First-principles data

* tetragonal CaNiGe (P4/nmm, tetragonal): r²SCAN 400–700 nm absorption cross section per volume of a sphere in water in the small-particle limit 23 μm²/μm³, 700–1350 nm absorption cross section per volume of a sphere in water in the small-particle limit 9.9 μm²/μm³
* hexagonal Ti₃CuAl₃Ge₂ (P6̄2m, hexagonal): r²SCAN 400–700 nm absorption cross section per volume of a sphere in water in the small-particle limit 12 μm²/μm³, 700–1350 nm absorption cross section per volume of a sphere in water in the small-particle limit 4.3 μm²/μm³